Calculated properties

Formula & Symmetry & System & Method & Remark & Pair interaction energy E_int (negative values indicate attraction) [eV] \\
\hline
Ta2Sn4Pt2PSe15 & No. 6 & middle pair & HISS & doubtful: it includes the strain energy of another functional's geometry & -0.332 \\
Be3Cd12As2Se13 & No. 82 & distant dopant pair & r2SCAN+D4 & - & -0.119 \\
Ga12Al6O2N13As3 & No. 143 & distant dopant pair & HSEsol & doubtful: it includes the strain energy of another functional's geometry & -2.909 \\
Sr3Hf3HO8 & P1 & close pair & DFT (r2SCAN) & doubtful: the cells may differ in a second way, such as a distortion that only some of them made, so their differences needn't come from the stated change & -1.103 \\
Hf2Pt8AlNi5 & No. 1 & distant dopant pair & r2SCAN+rVV10 & doubtful: it includes the strain energy of another functional's geometry & 1.428 \\
Ga2Al9InP6Sb6 & No. 6 & distant dopant pair & DFT (LDA) & doubtful: it includes the strain energy of another functional's geometry & 0.012 \\
Hg2Zn6SeS7 & Pm & far pair & r2SCAN+SOC & doubtful: it includes the strain energy of another functional's geometry & -0.012 \\
Ta4CrMo5C4N6 & No. 156 & distant dopant pair & OFR2 & doubtful: it includes the strain energy of another functional's geometry & 0.201 \\
Ta3Re3S11Cl & P-1 & far pair & PET-OMat-S (machine-learned potential) & doubtful: it includes the strain energy of another functional's geometry & -0.088 \\
W9Mo2Si16 & No. 1 & two solute atoms near each other & hybrid DFT (HSE06) & doubtful: it includes the strain energy of another functional's geometry & -2.206 \\
Ba3Ti3PO8 & No. 8 & two solute atoms near each other & vdW-DF3-opt2 & doubtful: it includes the strain energy of another functional's geometry & -3.347 \\
Sr4Zn3SF13 & No. 1 & distant dopant pair & vdW-DF-cx & doubtful: it includes the strain energy of another functional's geometry & -0.425 \\
La7Pt28Al19Sn2 & P1 & far pair & optB88-vdW & doubtful: it includes the strain energy of another functional's geometry & -1.359 \\
Zr10AlSn5 & Amm2 & far pair & HSEsol & doubtful: it includes the strain energy of another functional's geometry & 0.022 \\
Mg4Pd9AuP4 & No. 8 & distant dopant pair & optPBE-vdW & doubtful: it includes the strain energy of another functional's geometry & 0.673 \\
Co2S25 & No. 1 & two solute atoms near each other & PET-OMat-S (machine-learned potential) & doubtful: it includes the strain energy of another functional's geometry & -1.325 \\